First-principles data

When Sb_N in β-Si3N4 (space group No. 176) (charge -3, spin 1/2, on the N site with 3 Si at a mean 1.74 Å, about C1 symmetry, nucleus: Si with 3 N at 1.78 to 1.84 Å and 1 Sb at 2.49 Å, 2.49 Å from the atom with the most spin) is calculated with hybrid DFT (HSE06) (remark: this charge is never the stable one; the isotropic part lacks core polarization), the isotropic ²⁹Si hyperfine coupling a is -84.7 MHz and the axial ²⁹Si hyperfine coupling b (A∥ = a + 2b) is -14.6 MHz.

We ran PBEsol on HSE06 geometries on Pt_Si in Si (charge -1, spin 1/2, about C1 symmetry, nucleus: Si with 1 Pt at 2.31 Å and 3 Si at 2.31 to 2.41 Å, 2.31 Å from the atom with the most spin) (remark: not the lowest state that a search found; the ground state is unsure; rough, as it's sensitive to the k-mesh; the isotropic part lacks core polarization) and found that its isotropic ²⁹Si hyperfine coupling a is 8.47 MHz and its axial ²⁹Si hyperfine coupling b (A∥ = a + 2b) is 0.47 MHz.

When Va_Si in 4H-SiC (space group No. 186) (4H polytype, charge -2, spin 1, on the quasi-cubic site of Si, about Cs symmetry, nucleus: Si with 4 C at 1.82 to 1.90 Å, 4.89 Å from the atom with the most spin, mean of 2 alike) is calculated with DD-PBE0 on HSE06 geometries (remark: not fully relaxed; the isotropic part lacks core polarization), the isotropic ²⁹Si hyperfine coupling a is 10.1 MHz and the axial ²⁹Si hyperfine coupling b (A∥ = a + 2b) is -0.29 MHz.

We ran PBEsol on HSE06 geometries on Cu_i in zincblende SiGe (an ordered alloy, charge 0, spin 1/2, about Td symmetry, nucleus: Si with 4 Ge at 2.40 Å, 9.9 Å from the atom with the most spin, mean of 12 alike) (remark: probably depends on the cell's size; the isotropic part lacks core polarization) and found that its isotropic ²⁹Si hyperfine coupling a is -3.68 MHz and its axial ²⁹Si hyperfine coupling b (A∥ = a + 2b) is -0.39 MHz.

When a Va_Si-Va_N pair in orthorhombic Si2N2O (space group No. 36) (charge +1, spin 1, about C1 symmetry, nucleus: Si with 1 O at 1.61 Å and 3 N at 1.70 to 1.95 Å, 6.61 Å from the atom with the most spin) is calculated with r²SCAN on HSE06 geometries (remark: the isotropic part lacks core polarization), the isotropic ²⁹Si hyperfine coupling a is -6.94 MHz and the axial ²⁹Si hyperfine coupling b (A∥ = a + 2b) is -1.24 MHz.

When Cr_Si in quartz (SiO2) (space group No. 154) (charge 0, spin 1, about C2 symmetry, nucleus: Si with 4 O at 1.61 to 1.62 Å, 3.13 Å from the atom with the most spin, mean of 2 alike, the lower in isotropic coupling's size of 2 such) is calculated with hybrid DFT (HSE06) (remark: the isotropic part lacks core polarization), the isotropic ²⁹Si hyperfine coupling a is -4.32 MHz and the axial ²⁹Si hyperfine coupling b (A∥ = a + 2b) is -0.80 MHz.